| formula | symmetry | system | method | modulus of rigidity [GPa] | Young's modulus [GPa] |
|---|---|---|---|---|---|
| CsBiBr2 | P4/mmm, no. 123 | - | r2SCAN meta-GGA | 9 | 23 |
| Li22PdTe12 | P-4m2, no. 115 | - | r2SCAN meta-GGA | 18 | 45 |
| VCr2C2 | Cmcm, no. 63 | spin polarization neglected | r2SCAN meta-GGA | 89.6 | 245 |
| Na4Fe2RuOsO12 | P-1 | - | r2SCAN+U | 73 | 183 |